DFT results

* Lu2 Nb1 O8 Ta1 (P2, #3), ε_biax = +1.2% in the (010) plane: GGA-PBE (remark: doubtful) CBM effective mass 3.77 m₀
* Cd1 Mg4 O5 (I4̄m2, #119), ε_biax = -2.4% in the (001) plane: GGA-PBEsol CBM effective mass 0.35 m₀